Simulation summary

compound	symmetry	theory	remark	result
rhombohedral HgPbSTe	R3m, No. 160	PET-OMAD-S (machine-learned potential)	without LO-TO splitting	top zone-centre optical mode 174 1/cm
TmAg2In	Fm-3m	PBEsol	-	theoretical bandgap 0.00 eV